With MACE-MPA-0 (machine-learned potential), we obtain for BaAgZn2 (Fm-3m) a volume of 25.7 Å³ per atom.
Calculations on MgCuZn2 (Cmmm) with MACE-MPA-0 (machine-learned potential) (remark: without LO-TO splitting) yield a top optical phonon of 272 cm⁻¹.
With N12-SX, we obtain for Na2ZnSnSe2S2 (No. 5) a calculated band gap of 2.20 eV.
With r2SCAN, we obtain for CaF2 (Fm-3m) (+2.25% shear strain between [110] and [001]) a lowest optical phonon at the zone centre (negative if imaginary) of 251.4 cm⁻¹, a mean electronic relative permittivity of 2.192 and a long-wavelength refractive index (mean over directions) of 1.480. As measured, unstrained CaF2 (Fm-3m) has an electronic permittivity of 2.05. As measured, unstrained CaF2 (fluorite, Fm-3m) has a refractive index of 1.43 (at 1000 nm).
With HSE06, we obtain for ordered In0.25Ga0.5Al0.25As (No. 121) (remark: without LO-TO splitting) a top optical phonon of 368 cm⁻¹.
With HSE06, we obtain for LaSc2Ga3 (No. 123) (under biaxial strain of -1.6% in the (001) plane) a density of states within about 0.2 eV of the Fermi level of 0.358 states/eV per atom, an energy relative to the unstrained cell of 3.841 meV/atom and a mean in-plane stress, positive in tension of -1.810 GPa.
With HSE06, we obtain for TiPd2Cd (P4/mmm) (on the lattice of TiPd2In) a calculated band gap of 0.00 eV.
With r2SCAN+SOC, we obtain for PdCu5 (No. 65) a density of states within about 0.2 eV of the Fermi level of 0.292 states/eV per atom.
With r2SCAN, we obtain for Ti3Te2Se (No. 155) (remark: without LO-TO splitting) a top optical phonon of 284 cm⁻¹.
Calculations on YSc2In2N5 (No. 8) with r2SCAN+D3(BJ) (remark: doubtful: it includes the strain energy of another functional's geometry) yield an energy of formation of -1.28 eV per atom.
Calculations on MgPt6Sn (No. 123) (constrained to the MgPt6Al lattice) with HSE03+SOC yield a calculated band gap of 0.00 eV.
Calculations on Ti2VRh (No. 123) with PET-OMat-S (machine-learned potential) yield an energy of formation of -0.44 eV per atom.